Simulation summary

Ba16FeGe15Si16 (R3, rhombohedral) by DFT-r2SCAN → V/N 27 Å3/atom
Ca3CuAg (Pmc21, orthorhombic) by r2SCAN+rVV10 → crystal density 3.58 g/cm³, signed distance to the hull of all other phases (positive above) 30 meV/atom, cohesive energy of the solid 2.92 eV atom⁻¹, N(EF) 0.83 per eV per atom
AgScW2O8 (P2/c, monoclinic) by DFT-r2SCAN → incompressibility 141 GPa
Cu2GeTeSe2 (Imm2, orthorhombic), neutral missing selenium atom (V_{Se}), Se-rich by DFT-r2SCAN → defect formation energy 1.8 eV
Dy4NiRh3 (Pmmm) by DFT-r2SCAN → ΔHf -0.8 eV atom⁻¹
TaGe(121) surface (Immm, orthorhombic) by DFT-r2SCAN → surface energy per unit area 1.8 J/m2
Cu8GeSe6 (Pmn21) by DFT-HSE06 → net spin moment 0.0 μB/atom
Sr2AgScO4 (P4/mmm, tetragonal) by DFT-HSE06 → computed bandgap 3.1 eV